- In2Ga3AlN6 (space group P3m1, No. 156), neutral N monovacancy (site 3 of 6), 48-atom supercell: optB88-vdW (remark: doubtful) total magnetic moment per cell 0.238 μB, max. atomic spin moment ms 0.042 μB
- LiPF6 (lithium hexafluorophosphate) (space group R-3, No. 148), Ge-for-P substitution, +3% biaxial strain in the (0001) plane (indexed on the ordered cell), 1 in 4: LDA total magnetic moment per cell 0.999 μB, max. atomic spin moment ms 0.085 μB